Within DFT-r2SCAN, a Ga atom (bonded to 4 O; to 5 O without the defect; 2.55 Å from the defect) at an O vacancy holding one H (charge -1; as H on metal; the missing O was bonded to 3 Ga; nearest metals Ga at 1.9 Å, Ga at 1.9 Å, Ga at 2.0 Å, Ga at 2.6 Å and Ga at 3.2 Å) in Ga2O3 with an amorphous structure (remark: such values missed their lab check; a learned potential made the glass; metals trap two of the electrons) is found to have a C_Q(⁷¹Ga) of 14.2 MHz and a quadrupolar asymmetry of 0.75.
A Ga atom (bonded to 4 O at 1.83 to 1.86 Å) in amorphous Ga-Zn oxide (Ga:Zn = 2:1) (defect-free, quenched sample 5) was studied in DFT-r2SCAN (remark: such values missed their lab check; a learned potential made the glass), where its C_Q(⁷¹Ga) equals -7.6 MHz and its quadrupolar asymmetry equals 0.50.
Within LAK on r2SCAN geometries, a Ga atom (bonded to 4 O; 2.72 Å from the defect) at interstitial H (charge -1; as a hydroxyl; nearest metals Ga at 2.5 Å, Zn at 2.5 Å, Ga at 2.6 Å, Ga at 2.7 Å and Ga at 2.9 Å) in gallium zinc oxide (amorphous, 5 Ga per 1 Zn) (remark: such values missed their lab check; a learned potential made the glass; metals trap two of the electrons) is found to have a C_Q(⁷¹Ga) of -16.9 MHz.
A Ga atom (bonded to 4 O at 1.84 to 1.91 Å) (the higher in coupling of 2 such) in amorphous multicomponent oxide with In, Ga and Zn cations in a mole ratio of 1:2:1 (no defects, quench #6) was studied in DFT-r2SCAN (remark: such values missed their lab check; a learned potential made the glass), where its C_Q(⁷¹Ga) equals 33.0 MHz and its quadrupolar asymmetry equals 0.53.
Within HSE06 on r2SCAN geometries, a Ga atom (bonded to 4 O; 3.55 Å from the defect) at interstitial H (charge -1; as H on metal; nearest metals Zn at 1.7 Å, Zn at 1.7 Å, Ga at 3.1 Å, Ga at 3.2 Å and Ga at 3.4 Å) in gallium zinc oxide (amorphous, 1 Ga per 1 Zn) (remark: such values missed their lab check; a learned potential made the glass; usually not the lowest form at this charge; the sign means little, as η is near 1) is found to have a C_Q(⁷¹Ga) of -14.5 MHz.
A Ga atom (bonded to 4 O; 3.76 Å from the defect) at interstitial H (charge +1; as a hydroxyl; nearest metals Zn at 2.5 Å, Ga at 2.6 Å, In at 2.6 Å, Ga at 2.8 Å and Ga at 2.8 Å) in amorphous In-Ga-Zn oxide (In:Ga:Zn = 1:4:1) was studied in HSE06 on r2SCAN geometries (remark: such values missed their lab check; a learned potential made the glass; includes a lasting rearrangement of the glass), where its C_Q(⁷¹Ga) equals 24.3 MHz.
Within DFT-r2SCAN, a Ga atom (bonded to 5 O at 1.88 to 2.00 Å) (the lower in coupling of 2 such) in indium gallium oxide (amorphous, 1 In per 5 Ga) (no defects, quench #4) (remark: such values missed their lab check; a learned potential made the glass) is found to have a C_Q(⁷¹Ga) of -23.9 MHz and a quadrupolar asymmetry of 0.50.
Within HSE06 on r2SCAN geometries, a Ga atom (neighbours O at 1.78, 1.79, 1.83 and 1.93 Å; nearest metal In at 3.02 Å; 2.43 Å from the defect) at interstitial H (charge +1; as a hydroxyl; nearest metals Ga at 2.2 Å, Ga at 2.4 Å, Ga at 2.7 Å, Ga at 2.7 Å and Ga at 2.8 Å) in indium gallium oxide (amorphous, 1 In per 2 Ga) (remark: such values missed their lab check; a learned potential made the glass; includes a lasting rearrangement of the glass) is found to have a C_Q(⁷¹Ga) of 30.8 MHz and a quadrupolar asymmetry of 0.17.